Computed values

Crystal & System & Functional & Remark & Gibbs energy of reaction at 25 °C [kJ/mol] \\
\hline
reaction H$_2$O$_2$ + Si(SiH$_3$)$_2$(OSiH$_3$)$_2$ → H$_2$O + Si(SiH$_3$)(OSiH$_3$)$_3$ in aqueous solution & non-ionized species at 1 mol·L⁻¹ in pure water, solvent not modeled explicitly & DLPNO-CCSD(T)/CBS//B3LYP-D4 plus ωB97M-V/SMD solvation & checked against only a few measurements & -558.3 \\